Task: estimate the HSE result for Co2BaKBr8 (#2).
Answer: theoretical E_g 0.52 eV

Q: What does r²SCAN give for Ga2Zn3Ba2 (#12)?
A: The barium 5p occupation number per atom is 6.0, the E_F-referenced center of mass of the occupied Ba 5p partial DOS is -13.89 eV, the zinc 3d occupation number per atom is 10, the E_F-referenced center of mass of the occupied Zn 3d partial DOS is -7.45 eV, the gallium 4s occupation number per atom is 1.6 and the E_F-referenced center of mass of the occupied Ga 4s partial DOS is -5.86 eV.

Task: estimate the r²SCAN result for In7AuCa2 (#115).
Answer: ρλ along the worst axis 83.7 ×10⁻¹⁶ Ω m²

Q: What does r²SCAN give for Ga4Ta5 (#193)?
A: The ρλ along the worst axis is 29.4 ×10⁻¹⁶ Ω m².

Q: What does r2SCAN+U give for FeLuPoO6 (#163)?
A: The net magnetization is 0.00 μ_B/atom.

Task: estimate the r2SCAN + spin-orbit coupling result for C20H28N2O10 (#2).
Answer: valence-band spin splitting 0.00 meV, valence-band spin-splitting coefficient α 0.00 eV Å, conduction-band spin splitting 0.00 meV and spin-splitting parameter α of the conduction band 0.00 eV Å

Task: estimate the r2SCAN+U result for GaPtFeO6 (#163).
Answer: ratio of bulk modulus to shear modulus 2.22, longitudinal sound velocity 6.31 km s⁻¹, v_t 3.35 km s⁻¹, Debye velocity 3.74 km s⁻¹, Debye characteristic temperature 511 K and minimum lattice thermal conductivity 1.5 W/(m·K)

Q: What does r²SCAN give for Rb3Na2OsO6 (C2/m)?
A: The minimum Os–O interatomic distance is 1.90 angstrom, the minimum Na–O interatomic distance is 2.43 angstrom and the minimum Rb–O interatomic distance is 2.70 angstrom.